Simulation summary

Calculations on trigonal Ga$_2$SSe$_3$Tl$_2$ (space group P3m1) (at 0.5 GPa) with HSE06 (remark: doubtful: the step to a band edge, which was taken from another method's bands, may not hold here) yield a calculated E$_g$ of 0.43 eV.
With PBEsol, we obtain for HgMg3S2Se2 (space group Cmm2) a calculated E$_g$ of 1.47 eV.
Calculations on MgCdSn2O6 (space group R3) (+1% biaxial strain in the (0001) plane) with PBE yield a calculated E$_g$ of 1.48 eV.
With HSEsol, we obtain for orthorhombic N$_2$NbOSc (space group Cmmm) (under uniaxial strain of -1% in the [010] direction) a calculated E$_g$ of 2.12 eV.
Calculations on Mo3 Re1 S6 Se2 (space group P3m1, No. 156) with PW91 yield a calculated E$_g$ of 0.00 eV.
With HSE06@PBE, we obtain for orthorhombic Ge$_2$N$_4$Si (space group Imma) a calculated E$_g$ of 3.45 eV.
With PBEsol, we obtain for tetragonal LuO$_4$Ta (space group P$\bar{4}$m2) a calculated E$_g$ of 2.00 eV.
Calculations on Mo (at 1.5 GPa) with r²SCAN yield a calculated E$_g$ of 0.00 eV. When Mo (Im-3m) at ambient pressure is measured, the band gap is 0 eV (a metal, no gap).
With HSE06, we obtain for double perovskite La$_2$MgO$_6$Ti (at 12 GPa) a calculated E$_g$ of 4.98 eV.
With GFN1-xTB (tight binding), we obtain for monoclinic AlAsB$_5$N$_5$ (space group Cm) a calculated E$_g$ of 0.00 eV.
Calculations on a sheet of ordered MoSe$_{0.5}$Te$_{1.5}$ (+0.5% uniaxial strain along the shortest lattice vector) with r²SCAN yield a calculated E$_g$ of 1.21 eV.
Calculations on hexagonal AsCdFHg (space group P$\bar{6}$m2) with revTPSS yield a calculated E$_g$ of 0.00 eV.